Within MACE-MPA-0 (machine-learned potential), tetragonal PS2Sc4Si (I-4m2) is found to have a bulk modulus B0 of 88 GPa. Within PET-MAD-S 1.6 (machine-learned potential), HfMo2Ga2 (P4/mbm) is found to have a bulk modulus B0 of 165 GPa. Within SevenNet-l3i5 (machine-learned potential), tetragonal In2Rh2Zn (P4/mbm) is found to have a bulk modulus B0 of 119 GPa. YAgTeS (Cmm2) was studied in PET-OMat-S (machine-learned potential), where its bulk modulus B0 equals 49 GPa. Sc3RhPt3 (R-3) was studied in PET-MAD-S 1.6 (machine-learned potential), where its bulk modulus B0 equals 126 GPa. Within DFT-r2SCAN, Ta3MoW2Al2 (I4mm) is found to have a bulk modulus B0 of 212 GPa. Within rigid-ion Morse (force field), Al4ZrSiO10 (Amm2) is found to have a bulk modulus B0 of 210 GPa. Within PET-OMat-S (machine-learned potential), cubic Fe4Os3RuSn4Zr4 (P-43m) is found to have a bulk modulus B0 of 175 GPa. triclinic Ag2Cl6KRb (P-1) was studied in DFT-PBEsol, where its bulk modulus B0 equals 14 GPa. Within DFT-PBEsol, monoclinic Ba2O8Zr3 (C2/m) is found to have a bulk modulus B0 of 109 GPa. tetragonal AgBiOSe (P4/nmm) was studied in MACE-MPA-0 (machine-learned potential), where its bulk modulus B0 equals 71 GPa. monoclinic CdSe2Te2Zn3 (Cm) was studied in DFT-PBEsol, where its bulk modulus B0 equals 53 GPa. Within PET-OMat-S (machine-learned potential), orthorhombic Ca2O4V (Pbam) is found to have a bulk modulus B0 of 128 GPa. Sr4PSbCl2 (P2/m) was studied in PET-MAD-S 1.6 (machine-learned potential), where its bulk modulus B0 equals 29 GPa. Within MACE-MPA-0 (machine-learned potential), monoclinic Sc8SeTe11 (C2) is found to have a bulk modulus B0 of 30 GPa. cubic BeTe4Zn3 (P-43m) was studied in DFT-PBEsol, where its bulk modulus B0 equals 53 GPa.